Compound & Case & Theory & Remark & Hirshfeld fragment spin population ρ$_{spin}$ of the carbonyl ligand & Spin population on the PH3 fragment from Hirshfeld analysis \\
\hline
gaseous MnCp(CO)(PH3) & name: carbonyl(cyclopentadienyl)(phosphine)manganese & ωB97X-D3(BJ) & a ground state's spin is unsure & -0.06 & 0.06 \\